Simulation summary

BaHSe$_{2}$Y in No. 123; PBEsol; lowest zone-center optical phonon frequency (negative if imaginary) -226.6 cm^-1; ⟨ε$_{∞}$⟩ 6.831; orientationally averaged refractive index in the long-wavelength limit 2.614
SrPtGa in P213; PET-OMat-S (machine-learned potential); lowest zone-center optical phonon frequency (negative if imaginary) 35.86 cm^-1
O$_{9}$Sc$_{2}$Sr$_{3}$Ti in No. 164; SevenNet-0 (machine-learned potential); lowest zone-center optical phonon frequency (negative if imaginary) -83.63 cm^-1
C$_{28}$H$_{22}$O$_{2}$S$_{4}$ in No. 14, at p = 3 GPa; rVV10; lowest zone-center optical phonon frequency (negative if imaginary) 12.91 cm^-1
PdScTi in No. 189; PET-OMat-S (machine-learned potential); lowest zone-center optical phonon frequency (negative if imaginary) 70.59 cm^-1
F$_{6}$IrK in No. 166; SevenNet-0 (machine-learned potential); lowest zone-center optical phonon frequency (negative if imaginary) -41.91 cm^-1
tetragonal CHN, at p = 1 GPa; PET-OMAD-S+D3(BJ) (machine-learned potential); lowest zone-center optical phonon frequency (negative if imaginary) 241.5 cm^-1
Ca$_{2}$CdCo$_{3}$ in No. 166; r2SCAN+rVV10; lowest zone-center optical phonon frequency (negative if imaginary) 113.5 cm^-1
ordered Ba$_{0.5}$Ca$_{0.5}$AgAs in No. 164; PET-OMat-S (machine-learned potential); lowest zone-center optical phonon frequency (negative if imaginary) 35.22 cm^-1
H$_{2}$KO$_{3}$PS in No. 8, +3% (001) biaxial strain; PBEsol; lowest zone-center optical phonon frequency (negative if imaginary) 68.04 cm^-1; ⟨ε$_{∞}$⟩ 2.730; orientationally averaged refractive index in the long-wavelength limit 1.652
ordered Ba$_{0.5}$Sr$_{0.5}$TiO$_{3}$ in No. 99, +0.8% (001) biaxial strain; PBEsol; lowest zone-center optical phonon frequency (negative if imaginary) -149.0 cm^-1; ⟨ε$_{∞}$⟩ 6.415; orientationally averaged refractive index in the long-wavelength limit 2.533; optical birefringence (extraordinary minus ordinary) -0.039 [measured: Ba0.5Sr0.5TiO3 (alloy, Pm-3m): electronic permittivity 5.43 (298 K, square of refractive index, film deposited at 25% OMR, refractive index squared), refractive index 2.37 (film, at 600 nm, 298 K)]
Cu$_{4}$W in No. 166; PET-OMat-S (machine-learned potential); lowest zone-center optical phonon frequency (negative if imaginary) 60.88 cm^-1
Sc3GeN2 in P63/mmc; PET-MAD-S 1.6 (machine-learned potential); lowest zone-center optical phonon frequency (negative if imaginary) 81.67 cm^-1
AlMgNi$_{2}$ in No. 123; MACE-MPA-0 (machine-learned potential); lowest zone-center optical phonon frequency (negative if imaginary) 142.7 cm^-1
MgPbS$_{2}$ in No. 59; MACE-MPA-0 (machine-learned potential); lowest zone-center optical phonon frequency (negative if imaginary) -96.53 cm^-1
CrRuTa$_{2}$ in No. 123; PBEsol; lowest zone-center optical phonon frequency (negative if imaginary) 99.10 cm^-1
ZnSiN2 in R3m; PBEsol; lowest zone-center optical phonon frequency (negative if imaginary) 164.4 cm^-1
AuInPd$_{4}$ in No. 65; PET-OMat-S (machine-learned potential); lowest zone-center optical phonon frequency (negative if imaginary) 86.65 cm^-1
AsGa$_{3}$InN$_{3}$ in No. 160; GFN1-xTB (tight binding) (remark: doubtful: it relaxed to a cell whose proportions differ from the given one's by over 8%); lowest zone-center optical phonon frequency (negative if imaginary) 22.58 cm^-1
CuInS$_{2}$ in No. 166; MACE-MPA-0+D3(BJ) (machine-learned potential); lowest zone-center optical phonon frequency (negative if imaginary) 75.10 cm^-1
C$_{4}$H$_{6}$Te$_{4}$ in No. 14; rVV10; lowest zone-center optical phonon frequency (negative if imaginary) 16.25 cm^-1
BaK$_{2}$Se$_{4}$Si in No. 121; PBEsol+D3; lowest zone-center optical phonon frequency (negative if imaginary) -45.61 cm^-1
Au$_{5}$Ta in No. 123; PBEsol; lowest zone-center optical phonon frequency (negative if imaginary) 43.63 cm^-1
CuNi$_{4}$Sc in No. 216; SevenNet-l3i5 (machine-learned potential); lowest zone-center optical phonon frequency (negative if imaginary) 105.3 cm^-1